1. indium arsenide (F-43m), [100] compression with full transverse and shear relaxation: DFT (r2SCAN) true stress in compression at 12% strain 4.30 GPa, true stress in compression at 14% strain 4.69 GPa, true stress in compression at 16% strain 5.03 GPa, true stress in compression at 18% strain 5.31 GPa, true stress in compression at 20% strain 5.53 GPa, true stress in compression at 22% strain 5.67 GPa
2. boron arsenide (F-43m), [100] compression with full transverse and shear relaxation: DFT (r2SCAN) true stress in compression at 12% strain 27.0 GPa, true stress in compression at 14% strain 29.5 GPa, true stress in compression at 16% strain 31.5 GPa, true stress in compression at 18% strain 33.0 GPa, true stress in compression at 20% strain 33.9 GPa, true stress in compression at 22% strain 34.7 GPa